DFT results

orthorhombic AuSr₁₆Tl₁₅Br₃₂Cl₁₆ (Cmm2)
functional: r2SCAN+rVV10
magnetic moment: 0.0 μB/atom

TlLu3V4O16 (P-4m2)
functional: r2SCAN meta-GGA
magnetic moment: 0.0 μB/atom

Hg13Te2 (P-3m1)
functional: r2SCAN+rVV10
magnetic moment: 0.0 μB/atom

orthorhombic BeCd₈Te₉ (C222)
functional: r2SCAN+rVV10
magnetic moment: 0.0 μB/atom

orthorhombic Pt₃Fe₁₃ (Amm2)
functional: r2SCAN meta-GGA
magnetic moment: 2.4 μB/atom

orthorhombic Bi₂TlNi (Pnma)
functional: r2SCAN meta-GGA
magnetic moment: 0.0 μB/atom

hexagonal PrO₄N (P6̄2c)
functional: r2SCAN meta-GGA
remark: 4f moments left out
magnetic moment: 0.0 μB/atom

α-LaB₃O₆
functional: HSE06 hybrid DFT
magnetic moment: 0.0 μB/atom

triclinic KNaSbAsF₁₀ (P1)
functional: r2SCAN+rVV10
magnetic moment: 0.0 μB/atom

triclinic Cu₂BiSr₄RbO₈ (P1̄)
functional: r2SCAN meta-GGA
magnetic moment: 0.0 μB/atom

tetragonal Hf₂MgBa₂K₂O₅F₆ (P4/nmm)
functional: r2SCAN+rVV10
magnetic moment: 0.0 μB/atom

Co2Ni2Pt (I4/mmm)
functional: r2SCAN meta-GGA
magnetic moment: 1.1 μB/atom

orthorhombic FeCr₂C₂ (Cmcm)
functional: r2SCAN meta-GGA
magnetic moment: 0.0 μB/atom

tetragonal Ti₂CdBa₂O₇ (P4̄2₁m)
functional: HSE06 hybrid DFT
magnetic moment: 0.0 μB/atom

trigonal Ti₄Sb₂S₁₁ (P3)
functional: r2SCAN+rVV10
magnetic moment: 0.0 μB/atom

cubic ZnCu₆O₈ (Fm3̄m)
functional: r2SCAN meta-GGA
remark: the magnetic order is undecided
magnetic moment: 0.1 μB/atom

orthorhombic Nb₁₀CsP₅S₁₀ (Amm2)
functional: r2SCAN+rVV10
magnetic moment: 0.0 μB/atom

triclinic Sn₃Zn₂Sb₂O₁₃ (P1̄)
functional: r2SCAN meta-GGA
magnetic moment: 0.0 μB/atom

orthorhombic PtBi₃Ge₂O₁₁ (Pnnn)
functional: r2SCAN meta-GGA
magnetic moment: 0.0 μB/atom

Zr4CoNi3Ge4 (P-43m)
functional: r2SCAN meta-GGA
magnetic moment: 0.1 μB/atom

monoclinic Be₅Cu₁₂CaGe₆Se₂₄ (C2)
functional: HSE06 hybrid DFT
magnetic moment: 0.0 μB/atom

tetragonal Cu₃PSe₄ (I4̄2m)
functional: HSEsol
magnetic moment: 0.0 μB/atom

rhombohedral Co₃Mn₂Sb₂ (R3m)
functional: r2SCAN meta-GGA
magnetic moment: 1.3 μB/atom
measured: Co1.5MnSb (alloy, L2_1/C1_b): saturation moment per atom = 1.4 μB

rhombohedral N₃H₁₂CsSn₄F₁₂ (R3)
functional: r2SCAN meta-GGA
magnetic moment: 0.0 μB/atom

monoclinic MgCs₂S₃ (C2/m)
functional: r2SCAN+rVV10
magnetic moment: 0.0 μB/atom

monoclinic LiBC₈ (C2/m)
functional: r2SCAN meta-GGA
magnetic moment: 0.0 μB/atom

CuMnO2 (Cmcm)
functional: r2SCAN+U
magnetic moment: 0.0 μB/atom

triclinic Mo₁₆RuMg₇O₅₆ (P1)
functional: HSE06 hybrid DFT
remark: the magnetic order is undecided
magnetic moment: 0.0 μB/atom

Sr3Y8CuF32 (Cm)
functional: r2SCAN0
remark: the magnetic order is undecided
magnetic moment: 0.0 μB/atom

LiBe2InSe4 (I-4)
functional: HSE06 hybrid DFT
magnetic moment: 0.0 μB/atom

rhombohedral FeAcO₃ (R3̄c)
functional: HSE06 hybrid DFT
magnetic moment: 0.0 μB/atom

rhombohedral PbK₄I₆ (R3̄c)
functional: r2SCAN+rVV10
magnetic moment: 0.0 μB/atom